DFT results

With r²SCAN, we obtain for magnesium cadmium zinc selenide (Mg₂CdZnSe₄) in P4̄m2 (remark: without LO-TO splitting) a maximum zone-center phonon frequency (no LO-TO splitting) of 333 1/cm.